DFT results

α-cristobalite SiO2(101) with a single-silanol density of 4.9 nm⁻², band of the O-H stretch of hydrogen-bonded OH bonded to Hf and Si (one mode per cell) at the reacting site before the step O-HfBr3* + H2O → O-HfBr2(OH)* + HBr (earlier: HfBr4 binds at O-H and loses Br as HBr), supercell cross-section 1.6 nm²
functional: r2SCAN+rVV10
average length of the stretching bonds: 0.979 Å
bond-parallel Cartesian force constant k_∥ between the two bonded atoms: 42.4 eV/Å²
H···O hydrogen-bond length: 2.11 Å